K2HgMnCl6 (space group P-1)
functional: r2SCAN+U+rVV10 shifted to the HSE06 gap
refractive index at 589 nm (at 44° from b): 1.90
refractive index at 589 nm (at 45° from c): 1.92
refractive index at 589 nm (at 43° from a): 1.93

C17H11NO (space group P-1)
functional: r2SCAN+rVV10 shifted to the HSE06 gap
refractive index at long wavelengths: 1.95
electronic permittivity: 3.80
refractive index at 589 nm: 2.09
birefringence at long wavelengths: 0.683
birefringence at 589 nm: 0.910
onset of direct absorption at 1 per μm: 2.92 eV

K3ZrSe3 (space group C2/m)
functional: r2SCAN+rVV10
electron density of states mass: 0.57 m_e
effective density of conduction states at 300 K: 1.1e+19 per cm³
distance to the next conduction band: 0.41 eV
hole mass: 3.2 m_e
hole density of states mass: 5.0 m_e
effective density of valence states at 300 K: 2.8e+20 per cm³

Ca3AuIn3Sn2 (space group P-62m, No. 189)
functional: DFT-r2SCAN
field gradient Vzz (Ca): -0.72 ×10²¹ V/m²
field gradient's asymmetry (Ca): 0.17
quadrupole coupling size (Ca): 0.713 MHz
highest NQR line (Ca): 0.152 MHz
field gradient Vzz (In): -6.70 ×10²¹ V/m²
field gradient's asymmetry (In): 0.05

Au7Zn (space group Fm-3m, No. 225)
functional: DFT-r2SCAN
theoretical band gap: 0.00 eV

CaNi2In2 (space group C2/m, No. 12)
functional: DFT-r2SCAN
field gradient Vzz (Ca): -3.83 ×10²¹ V/m²
field gradient's asymmetry (Ca): 0.73
quadrupole coupling size (Ca): 3.78 MHz
highest NQR line (Ca): 0.765 MHz
field gradient Vzz (Ni): 1.40 ×10²¹ V/m²
field gradient's asymmetry (Ni): 0.24

CrNb3Se6 (space group P6_322, No. 182)
functional: DFT-r2SCAN
states at the Fermi level: 0.23 per eV per atom

Y3Bi5O12 (space group I-43m)
functional: DFT-r2SCAN
electrons per atom (filled shells, O 2p): 5.0
band centre from the valence band top (filled shells, O 2p): -1.95 eV

CsRbNbCl6 (space group P-31c, No. 163)
functional: r2SCAN+rVV10 shifted to the HSE06 gap
refractive index at 589 nm (across c): 1.71
refractive index at 589 nm (along c): 1.66

Ca4AgAl (space group P4/mmm, No. 123)
functional: DFT-r2SCAN
resistivity times mean free path along worst axis: 16.3 ×10⁻¹⁶ Ω m²

La2AuGe2 (space group C2/m)
functional: DFT-r2SCAN
resistivity times mean free path along worst axis: 88.4 ×10⁻¹⁶ Ω m²

ScMnAl (space group Imma, No. 74)
functional: DFT-r2SCAN
bulk modulus: 80 GPa

diarsenic pentasulfide (As2S5) (space group Fdd2, No. 43)
functional: r2SCAN+rVV10
bulk modulus: 11 GPa

ScCo6Al5 (space group Cmmm, No. 65)
functional: DFT-r2SCAN
states at the Fermi level per eV per atom of its element (Sc 3d): 0.14
states at the Fermi level per eV per atom of its element (Co 3d): 0.25
states at the Fermi level per eV per atom of its element (Al 3p): 0.087

Ni2TaSn (space group P63/mmc)
functional: DFT-r2SCAN
electrons per atom (filled shells, Sn 5p): 3.1
band centre from the Fermi level (filled shells, Sn 5p): -4.12 eV

EuAg3P2S8 (space group C2/c, No. 15)
functional: DFT-r2SCAN
volume: 22.7 Å³ per atom

Sr4MnRuO8 (space group Cmmm, No. 65)
functional: r2SCAN+U
gap slope with pressure: -53.8 meV/GPa
theoretical gap slope with log volume: 6.80 eV
theoretical least direct gap slope with log volume: 6.80 eV
log moment slope with log volume: 0.36
hydrostatic bulk modulus: 126 GPa

Lu2Si2O7 (space group P-1)
functional: r2SCAN shifted to the HSE06 gap
onset of direct absorption at 1 per μm: 7.01 eV
theoretical onset above band gap: 0.64 eV
onset of direct absorption at 10 per μm: 7.77 eV
direct absorption at 589 nm: 0.00 per μm
efficiency of an ideal solar cell 0.5 μm thick by direct absorption: 0.0 %

Ti6MnSe2 (space group P-62m, No. 189)
functional: DFT-r2SCAN
interband ε2 (3 eV): 17
interband ε2 (5 eV): 7.8

Cs3O(NO2) (space group I4cm, No. 108)
functional: DFT-r2SCAN
volume: 26.2 Å³ per atom

TaNbSi2As2 (space group P4mm, No. 99)
functional: DFT-r2SCAN
quadrupole coupling size (Nb): 38.3 MHz
highest NQR line (Nb): 6.38 MHz
field gradient Vzz (Si): -4.33 ×10²¹ V/m²
field gradient's asymmetry (Si): 0.08

KGdGe2O6 (space group C2/c, No. 15)
functional: r2SCAN shifted to the HSE06 gap
onset of direct absorption at 1 per μm: 5.72 eV
theoretical onset above band gap: 0.33 eV
onset of direct absorption at 10 per μm: 6.49 eV
direct absorption at 589 nm: 0.00 per μm
efficiency of an ideal solar cell 0.5 μm thick by direct absorption: 0.0 %

CuGaCrSe4 (space group P4_122, No. 91)
functional: DFT-HSE06
theoretical band gap: 0.00 eV

ScMgIn6 (space group P4/mmm, No. 123)
functional: DFT-r2SCAN
permittivity at 633 nm (ε1): -25
permittivity at 633 nm (ε2): 25